Task: estimate the G0W0@r2SCAN result for Fe3Ni [Fm-3m] (start: r²SCAN).
Answer: inelastic lifetime τ of 2 eV electrons in the G0W0 approximation 3.6 fs, G₀W₀ IMFP for 2 eV electrons 0.9 nm, inelastic lifetime τ of 2 eV holes in the G0W0 approximation 8.8 fs, inelastic scattering length of holes at 2 eV in the G0W0 approximation 1.6 nm, G₀W₀ IMFP for 5 eV electrons 1.0 nm and single-shot GW IMFP of majority-spin electrons divided by that of minority-spin electrons at 2 eV 45.5

Task: estimate the DFT (r2SCAN) result for Ir4Si3As [Cmc21].
Answer: r.m.s. velocity on the Fermi surface 5.81 10⁵ m/s, plasma frequency along the a axis 5.21 eV, ω_p,b 1.90 eV and c-axis plasma frequency 1.64 eV

Task: estimate the DFT (r2SCAN) result for ZnBeS₂ [Pmn2₁, No. 31].
Answer: K_0 86 GPa

Task: estimate the DFT (r2SCAN) result for the (0001) surface of MgBeBN [P-3m1].
Answer: WF 2.9 eV

Task: estimate the r2SCAN+D4 result for AsP [P63mc].
Answer: volume per atom 23 A^3/atom

Q: What does DFT (r2SCAN) give for VO(AsO₄) [C2, No. 5]?
A: The ΔE_f is -1.9 eV per atom.

Task: estimate the DFT (r2SCAN) result for MnP-type RuAs.
Answer: density ρ 9.60 g cm⁻³, energy above the lowest-energy combination of other phases 32 meV atom⁻¹, cohesive energy per atom 4.89 eV per atom and total density of states (TDOS) at E_F 0.17 per eV per atom

Task: estimate the DFT (r2SCAN) result for the Pd₃CuZn₅ (11-22) surface [P-31m, No. 162].
Answer: surface energy per unit area 1.2 J/m^2

Q: What does DFT (r2SCAN) give for KZnGa3P4 [P3m1]?
A: The volume per atom is 21 A^3/atom.

Task: estimate the r2SCANh result for Sn₄O₇ [P4₂/m, No. 84].
Answer: volume per atom 13 A^3/atom

Task: estimate the MPB, on r2SCAN with the gap of HSE06 result for NaGeB₆ [Cmce, No. 64].
Answer: short-wavelength limit of anomalous group-velocity dispersion in a waveguide 555 nm

Q: What does anisotropic Eliashberg theory in r2SCAN give for Nd₂MgO₃ [Immm, No. 71] (spin-orbit: if heavy)?
A: The anisotropic Eliashberg T_c (r2SCAN, with any spin-orbit correction) is 0.0 K.

Task: estimate the DFT (r2SCAN) result for Sn4S5 [I4/m].
Answer: ΔE_f -0.4 eV per atom

Task: estimate the r2SCAN+rVV10 result for Cu₄Sn [R-3m, No. 166].
Answer: magnetic moment per atom 0.0 Bohr magnetons per atom

Task: estimate the AMSET (on r2SCAN's bands) result for MgGa2SnAs4 [I-4] (wavelength: 1000, thickness: 2500, diameter: 30, bias: 5, gap: HSE06, bands: semilocal).
Answer: μ_n (photodiode) 4350.8 cm² V⁻¹ s⁻¹ and photodiode hole mobility μ_h 219.7 cm² V⁻¹ s⁻¹

Q: What does r2SCAN+rVV10 give for SnS [P4₁2₁2, No. 92]?
A: The density ρ is 4.96 g cm⁻³, the energy above the lowest-energy combination of other phases is 41 meV atom⁻¹ and the cohesive energy per atom is 3.75 eV per atom.
In the lab, SnS (Pnma) shows a cohesive energy of 682 kJ/mol (heats of formation). In the lab, SnS (orthorhombic, Pnma) shows a density of 5.08 g/cm³.

Task: estimate the Boltzmann equation in r2SCAN result for Cs2RbKHf2Mo2N8 [P21] (temperature: 300).
Answer: average κ_L at 300 K (BTE, r2SCAN) 0.88 W/mK, κ_lat along the lowest-conductivity axis (T = 300 K, BTE, r²SCAN) 0.86 W/mK, κ_ph anisotropy ratio (max/min, 300 K, r2SCAN-BTE) 1.06, mean phonon Γ/ω (r2SCAN, 300 K) 5.4 % and r2SCAN coherence fraction κ_C/(κ_P + κ_C) at 300 K 55 %

Task: estimate the r2SCAN+rVV10 result for P₄Se₃ [P2₁/m, No. 11].
Answer: volume per atom 27 A^3/atom

Q: What does derived from displacements and Berry phases for the dielectric response (r2SCAN+U) give for triclinic CuWO4 [P-1]?
A: The wavenumber of the lowest infrared-active vibration is 114 cm^-1.

Task: estimate the DFT (r2SCAN) result for the WC-type VN (11-22) surface [P-6m2, No. 187].
Answer: surface energy per unit area 3.4 J/m^2

Task: estimate the DFT (r2SCAN) result for LiBe2GaO4 [I-42m] (remark: without LO-TO splitting).
Answer: highest optical phonon frequency at Γ 776 cm^-1

Task: estimate the DFT (r2SCAN) result for ordered HgAs₁.₅P₀.₅ [P2₁2₁2₁, No. 19] (temperature: 300).
Answer: highest principal lattice thermal conductivity (LTC) at 300 K from an r2SCAN phonon BTE calculation 0.60 W/mK, isotope-pure κ_ph at T = 300 K, averaged over directions (BTE, r2SCAN) 0.55 W/mK, four-phonon contribution to the total scattering rate of heat-carrying phonons at 300 K (BTE, r2SCAN) 22.6 %, Λ_50 at 300 K (phonon BTE, r2SCAN) 52.2 nm, lattice thermal conductivity along the a axis at 300 K from the Boltzmann transport equation with r2SCAN 0.60 W/mK and κ_ph(300 K) parallel to b from the Peierls–Boltzmann equation at the r²SCAN level 0.53 W/mK

Q: What does DFT (r2SCAN) give for Ca₃Pd [Pnma, No. 62]?
A: The magnetic moment per atom is 0.0 Bohr magnetons per atom.

Task: estimate the DFT (r2SCAN) result for YZrCoNiSb₂ [R3m, No. 160] (temperature: 300).
Answer: highest principal lattice thermal conductivity (LTC) at 300 K from an r2SCAN phonon BTE calculation 11.33 W/mK, isotope-pure κ_ph at T = 300 K, averaged over directions (BTE, r2SCAN) 10.95 W/mK, four-phonon contribution to the total scattering rate of heat-carrying phonons at 300 K (BTE, r2SCAN) 6.0 %, Λ_50 at 300 K (phonon BTE, r2SCAN) 28.8 nm, lattice thermal conductivity along the a axis at 300 K from the Boltzmann transport equation with r2SCAN 11.33 W/mK and κ_ph(300 K) parallel to b from the Peierls–Boltzmann equation at the r²SCAN level 11.33 W/mK